formula & symmetry & functional & result \\
\hline
orthorhombic YSc$_{4}$Zr & No. 38 & r2SCAN meta-GGA & bulk modulus 57 GPa \\
cubic Cr$_{3}$IrN & No. 221 & r2SCAN meta-GGA & absorption of a small sphere in water (400 to 700 nm) 11 μm²/μm³; absorption of a small sphere in water (700 to 1350 nm) 4.5 μm²/μm³ \\
beta-Pb$_{3}$V$_{2}$O$_{8}$ & - & r2SCAN meta-GGA & field gradient Vzz (V) 2.62 ×10²¹ V/m²; field gradient's asymmetry (V) 0.42; quadrupole coupling size (V) 3.29 MHz; highest NQR line (V) 0.693 MHz \\
orthorhombic Cu$_{3}$Al & No. 71 & r2SCAN meta-GGA & field gradient Vzz (Al) -0.07 ×10²¹ V/m²; field gradient's asymmetry (Al) 0.16; quadrupole coupling size (Al) 0.237 MHz; highest NQR line (Al) 0.071 MHz \\
orthorhombic VAu$_{2}$ & No. 71 & r2SCAN meta-GGA & interband ε2 (0.5 eV) 42; interband ε2 (0.75 eV) 25; interband ε2 (1 eV) 23; interband ε2 (1.25 eV) 22; interband ε2 (1.5 eV) 22; interband ε2 (2 eV) 20 \\
NaIn3F6 & Fm-3m & r2SCAN meta-GGA & nearest neighbours (In–F) 2.08 Å; nearest neighbours (Na–F) 2.24 Å \\
rhombohedral Sr$_{2}$RhRuO$_{6}$ & No. 148 & r2SCAN shifted to the HSE06 gap & refractive index at 589 nm (across c) 4.53; refractive index at 589 nm (along c) 4.73 \\
monoclinic Au$_{2}$ZnSn & No. 11 & r2SCAN meta-GGA & mean Bader basin volume (Au) 22.1 Å³; mean Bader basin volume (Zn) 12.5 Å³; mean Bader basin volume (Sn) 20.3 Å³ \\
orthorhombic Ni$_{3}$P & No. 63 & r2SCAN meta-GGA & permittivity at 633 nm (ε1) -3.7; permittivity at 633 nm (ε2) 17 \\
monoclinic Sr$_{4}$AsCl$_{5}$ & No. 12 & r2SCAN+rVV10 & electron mass (along c) 0.67 m_e; electron mass (along b) 0.73 m_e; electron mass (normal to the bc plane) 8.3 m_e \\
orthorhombic Rb$_{3}$PbCl$_{5}$ & No. 62 & r2SCAN+rVV10 & field gradient Vzz (Pb) 4.86 ×10²¹ V/m²; field gradient's asymmetry (Pb) 0.80 \\
clinopyroxene CaFeGe$_{2}$O$_{6}$ & - & HSE06 hybrid DFT & theoretical band gap 1.98 eV \\